Simulation summary

hexagonal La2O3 (P-3m1), Mn on La's site, charge 0, spin 2, about C1 symmetry, nucleus: O with 3 La at 2.28 to 2.34 Å, 3.15 Å from the atom with the most spin by r²SCAN on HSE06 geometries => quadrupole coupling eQVzz/h of ¹⁷O 1.13 MHz, net spin on the atom (in its Voronoi cell) 0.018 electrons
monoclinic HfO₂ (P2₁/c), tungsten–barium complex (W_Hf–Ba_Hf), charge -1, spin 1/2, about C1 symmetry, nucleus: O with 1 W at 2.11 Å and 3 Hf at 2.20 to 2.30 Å, 2.11 Å from the atom with the most spin by r²SCAN on HSE06 geometries (remark: the sign means little, as η is near 1) => quadrupole coupling eQVzz/h of ¹⁷O -1.50 MHz
α-Al₂O₃, gallium–chlorine complex (Ga_Al–Cl_O), charge 0, spin 1/2, about C1 symmetry, nucleus: O with 3 Al at 1.81 to 1.90 Å and 1 Ga at 2.03 Å, 2.03 Å from the atom with the most spin by DD-PBE0 on HSE06 geometries (remark: this charge is never the stable one; the sign means little, as η is near 1) => quadrupole coupling eQVzz/h of ¹⁷O -1.50 MHz
zircon-type O₄SiZr, hydrogen–lanthanum complex (Hᵢ–La_Zr), charge +1, spin 1/2, about C1 symmetry, nucleus: O with 1 Si at 1.67 Å and 2 Zr at 2.24 to 2.29 Å, 2.4 Å from the atom with the most spin by r²SCAN on HSE06 geometries (remark: this charge is never the stable one) => quadrupole coupling eQVzz/h of ¹⁷O -3.51 MHz, net spin on the atom (in its Voronoi cell) 0.313 electrons
monoclinic O₂Zr, rhodium on the zirconium site (Rh_Zr), charge -2, spin 1/2, about C1 symmetry, nucleus: O with 3 Zr at 2.11 to 2.23 Å and 1 Rh at 2.19 Å, 2.19 Å from the atom with the most spin by r²SCAN on HSE06 geometries (remark: this charge is never the stable one) => quadrupole coupling eQVzz/h of ¹⁷O -2.52 MHz, net spin on the atom (in its Voronoi cell) 0.014 electrons
hafnon (HfO₄Si), bismuth on the hafnium site (Bi_Hf), charge 0, spin 1/2, about D2d symmetry, nucleus: O with 1 Si at 1.62 Å and 2 Hf at 2.09 to 2.29 Å, 4.57 Å from the atom with the most spin, mean of 4 alike by PBEsol on HSE06 geometries (remark: the sign means little, as η is near 1) => quadrupole coupling eQVzz/h of ¹⁷O -2.55 MHz
ordered Hf₀.₅Zr₀.₅O₂ (Pc), tungsten on the hafnium site (W_Hf), polar orthorhombic phase, Hf and Zr in alternate (001) planes, charge -1, spin 3/2, about C1 symmetry, nucleus: O with 1 Zr at 2.11 Å, 1 Hf at 2.12 Å and 1 W at 2.13 Å, 2.13 Å from the atom with the most spin by PBEsol on HSE06 geometries (remark: the sign means little, as η is near 1) => quadrupole coupling eQVzz/h of ¹⁷O 1.89 MHz
β-Ga2O3 (C2/m), Hf on Ga's site next to interstitial O, charge 0, spin 1/2, on the Ga site with 6 O at a mean 2.00 Å, about C1 symmetry, nucleus: O with 3 Ga at 1.81 to 1.96 Å, 4.41 Å from the atom with the most spin by r²SCAN on HSE06 geometries (remark: this charge is never the stable one) => quadrupole coupling eQVzz/h of ¹⁷O 6.28 MHz, net spin on the atom (in its Voronoi cell) 0.031 electrons
cubic Y2O3 (Ia-3), interstitial H next to interstitial H, charge +1, spin 1/2, about C1 symmetry, nucleus: O with 4 Y at 2.26 to 2.32 Å and 1 H at 2.43 Å, 2.43 Å from the atom with the most spin by r²SCAN on HSE06 geometries (remark: this charge is never the stable one) => quadrupole coupling eQVzz/h of ¹⁷O -1.31 MHz, net spin on the atom (in its Voronoi cell) 0.072 electrons
alpha-quartz SiO2 (P3221), Zr on Si's site next to interstitial Cu, charge +2, spin 1/2, about C1 symmetry, nucleus: O with 1 Si at 1.66 Å, 1 Cu at 1.88 Å and 1 Zr at 2.06 Å, 1.88 Å from the atom with the most spin by r²SCAN on HSE06 geometries => quadrupole coupling eQVzz/h of ¹⁷O 4.36 MHz, net spin on the atom (in its Voronoi cell) 0.087 electrons
rutile TiO2 (P42/mnm), Mo on Ti's site, charge 0, spin 1, about C2h symmetry, nucleus: O with 2 Ti at 1.89 to 1.95 Å and 1 Mo at 2.05 Å, 2.05 Å from the atom with the most spin, mean of 2 alike by r²SCAN on HSE06 geometries (remark: the sign means little, as η is near 1) => quadrupole coupling eQVzz/h of ¹⁷O 1.76 MHz
sinoite (N₂OSi₂), phosphorus–fluorine complex (P_Si–F_O), charge +1, spin 1/2, about C1 symmetry, nucleus: O with 2 Si at 1.61 to 1.63 Å, 2.98 Å from the atom with the most spin by r²SCAN on HSE06 geometries => quadrupole coupling eQVzz/h of ¹⁷O -4.97 MHz, net spin on the atom (in its Voronoi cell) 0.029 electrons